{"formula": "rhombohedral Mg3InAlO6", "sg": "R3m", "xc": "PBEsol", "computed smallest direct gap [eV]": 2.666}
{"formula": "rhombohedral Cd5ZnSe6", "sg": "R3", "xc": "HSE06@PBE", "computed smallest direct gap [eV]": 1.404}
{"formula": "FeSi-type CoSi", "case": "ε_biax = +2.4% in the (111) plane", "xc": "B3LYP", "remark": "doubtful: the step to a band edge, which was taken from another method's bands, may not hold here", "computed smallest direct gap [eV]": 0.600}
{"formula": "B2NP", "sg": "Cm", "case": "+0.75% biaxial strain in the (001) plane", "xc": "PBEsol", "computed smallest direct gap [eV]": 0.997}
{"formula": "rhombohedral CaCN2", "sg": "R-3m", "case": "ε_biax = -0.5% in the (0001) plane", "xc": "PBE0@PBE", "computed smallest direct gap [eV]": 6.447}
{"formula": "rhombohedral Lu4Ti3O12", "sg": "R-3", "case": "4 GPa", "xc": "HSEsol", "computed smallest direct gap [eV]": 4.178}
{"formula": "ordered InTe0.5Se0.25S0.25", "case": "ultrathin sheet", "xc": "LDA", "computed smallest direct gap [eV]": 1.448}
{"formula": "Ge3Sn3N8", "sg": "P-6", "case": "+1.2% biaxial strain in the (0001) plane", "xc": "LDA", "computed smallest direct gap [eV]": 0.325}